## KScNb2O6 (P4/mmm)
MACE-MPA-0 (machine-learned potential) results
volume: 13.0 Å³/atom

## ZrTa2C3 (C2/c)
PET-MAD-S 1.6 (machine-learned potential) results
volume: 11.7 Å³/atom

## ordered W0.5Mo0.5 (Cmme, #67), at 6 gigapascals
DFT (PBEsol) results
volume: 15.3 Å³/atom

## Hf2PdH2 (I4/mmm), -1.5% biaxial strain in the (001) plane
DFT (PBE) results
volume: 12.5 Å³/atom

## KLi3GeO4 (P-1), -1.5% biaxial strain in the (001) plane
DFT (PBEsol) results
volume: 10.9 Å³/atom

## CGeSi2 (R3m, #160)
revPBE results
volume: 15.7 Å³/atom

## ordered Cd0.5Hg0.5Se (P3m1, #156), -0.75% axial strain in the [1-100] direction
DFT (PBE) results
volume: 30.3 Å³/atom

## cubic perovskite CdCsF3 (Pm-3m, #221), (001) biaxial strain, ε = +2%
PET-OMat-S (machine-learned potential) results
volume: 19.5 Å³/atom

## ordered ZnS0.5Se0.5 (P-4m2, #115), (001) biaxial strain, ε = +1%
LAK results
volume: 22.1 Å³/atom

## Cu2Te2Tl (I4/mmm, #139)
DFT (PBE) results
volume: 25.5 Å³/atom

## AgB2Li (P-6m2, #187), at 6 gigapascals
PET-OMat-S (machine-learned potential) results
volume: 11.1 Å³/atom

## Cd2HgS3 (Imm2, #44), (001) biaxial strain, ε = -2.25%
Stillinger-Weber (force field) results
volume: 24.3 Å³/atom